Computed values

1. the gas-phase dissociative ionization e⁻ + HfOCl2 → HfCl2 + O⁺ + 2 e⁻: B2GP-PLYP-D3(BJ)//ωB97X-D3(BJ) (remark: not checked against measurements; spin-contaminated) thermochemical threshold Eth(0 K) 21.00 eV
2. the gas-phase dissociative electron attachment e⁻ + Rh(SiH3)(CO)3 → Rh(CO)3⁻ + SiH3: ωB97M-V//ωB97X-D3(BJ) (remark: not checked against measurements) thermochemical threshold Eth(0 K) 0.76 eV
3. gas-phase dissociative ionization e⁻ + Ta(O)Me → TaO + CH3⁺ + 2 e⁻: r2SCAN-D4//ωB97X-D3(BJ) (remark: not checked against measurements) thermochemical threshold Eth(0 K) 12.88 eV
4. gas-phase dissociative ionization e⁻ + MgH(OEt) → Mg(OEt) + H⁺ + 2 e⁻: r2SCAN-D4//ωB97X-D3(BJ) (remark: not checked against measurements) thermochemical threshold Eth(0 K) 16.43 eV
5. the gas-phase dissociative electron attachment e⁻ + Mo(O)H2 → Mo(O)H⁻ + H: ωB97M-V//ωB97X-D3(BJ) (remark: not checked against measurements; a ground state's spin is unsure) thermochemical threshold Eth(0 K) 1.79 eV
6. gas-phase dissociative electron attachment e⁻ + Ta(NMe2)4 → Ta(NMe2)3⁻ + NMe2: ωB97M-V//ωB97X-D3(BJ) (remark: not checked against measurements) thermochemical threshold Eth(0 K) 3.77 eV
7. the gas-phase dissociative electron attachment e⁻ + ZnMeCl → ZnCl⁻ + CH3: CCSD(T)//ωB97X-D3(BJ) (remark: not checked against measurements) thermochemical threshold Eth(0 K) 1.15 eV
8. formation of the CO⁺/MoBr(CO)₂⁻ ion pair in electron collisions with free MoBr(CO)₃ molecules: CCSD(T)//ωB97X-D3(BJ) (remark: not checked against measurements) thermochemical threshold Eth(0 K) 13.23 eV
9. gas-phase dissociative ionization e⁻ + NEtMe2 → CH3N(CH2)CH2CH3⁺ + H + 2 e⁻, parent molecule: ethyldimethylamine: PBE0-D3(BJ)//ωB97X-D3(BJ) thermochemical threshold Eth(0 K) 9.21 eV
10. PBr + Br⁺ + 2e⁻ channel in the electron ionization of gas-phase PBr₂: ωB97M-V//ωB97X-D3(BJ) (remark: not checked against measurements) thermochemical threshold Eth(0 K) 14.37 eV
11. dissociative electron capture by SiF(OH) in the gas phase giving SiF + OH⁻: ωB97M-V//ωB97X-D3(BJ) (remark: not checked against measurements) thermochemical threshold Eth(0 K) 3.85 eV
12. gas-phase dissociative ionization e⁻ + MoO2(Me-amd) → MoO(Me-amd) + O⁺ + 2 e⁻, Me-amd: N,N'-dimethylacetamidinato: PBE0-D3(BJ)//ωB97X-D3(BJ) (remark: not checked against measurements) thermochemical threshold Eth(0 K) 20.52 eV
13. PH₂ + F⁻ channel of DEA to gaseous PH₂F: CCSD(T)//ωB97X-D3(BJ) (remark: not checked against measurements) thermochemical threshold Eth(0 K) 1.36 eV
14. gas-phase ion-pair formation e⁻ + ZnEt(NEt2) → Zn(NEt2)⁻ + C2H5⁺ + e⁻: B2GP-PLYP-D3(BJ)//ωB97X-D3(BJ) (remark: not checked against measurements) thermochemical threshold Eth(0 K) 9.77 eV
15. SiF₂Cl + Br⁻ channel of DEA to gaseous SiF₂ClBr: ωB97M-V//ωB97X-D3(BJ) (remark: not checked against measurements) thermochemical threshold Eth(0 K) 0.91 eV
16. GeHF₂ + Cl⁻ channel of DEA to gaseous GeHF₂Cl: PBE0-D3(BJ)//ωB97X-D3(BJ) (remark: not checked against measurements) thermochemical threshold Eth(0 K) 0.54 eV
17. IrCl₃ + H⁻ channel of DEA to gaseous IrHCl₃: ωB97M-V//ωB97X-D3(BJ) (remark: not checked against measurements) thermochemical threshold Eth(0 K) 1.85 eV
18. gas-phase dissociative ionization e⁻ + AsH2(OMe) → AsH(OMe)⁺ + H + 2 e⁻: ωB97M-V//ωB97X-D3(BJ) (remark: not checked against measurements) thermochemical threshold Eth(0 K) 10.85 eV
19. the gas-phase dissociative electron attachment e⁻ + GaHCl2 → GaHCl + Cl⁻: B2GP-PLYP-D3(BJ)//ωB97X-D3(BJ) (remark: not checked against measurements) thermochemical threshold Eth(0 K) 0.80 eV
20. the gas-phase ion-pair formation e⁻ + GaF3(NHMe2) → GaF2(NHMe2)⁺ + F⁻ + e⁻: r2SCAN-D4//ωB97X-D3(BJ) (remark: not checked against measurements) thermochemical threshold Eth(0 K) 9.22 eV
21. gas-phase dissociative electron capture by Ru(allyl) producing allyl⁻ and a free Ru atom: ωB97M-V//ωB97X-D3(BJ) (remark: not checked against measurements; an atom's spin-orbit lowering may be too small) thermochemical threshold Eth(0 K) 2.29 eV
22. the gas-phase dissociative ionization e⁻ + WCl5(PMe3) → WCl4(PMe3) + Cl⁺ + 2 e⁻: r2SCAN-D4//ωB97X-D3(BJ) (remark: not checked against measurements) thermochemical threshold Eth(0 K) 15.89 eV
23. the gas-phase dissociative ionization e⁻ + InBr2 → InBr⁺ + Br + 2 e⁻: B2GP-PLYP-D3(BJ)//ωB97X-D3(BJ) (remark: not checked against measurements) thermochemical threshold Eth(0 K) 10.62 eV
24. capture of a free electron by vapor-phase Al(SiCl₃)Cl₂ with dissociation to AlCl₂⁻ + SiCl₃: ωB97M-V//ωB97X-D3(BJ) (remark: not checked against measurements) thermochemical threshold Eth(0 K) 0.63 eV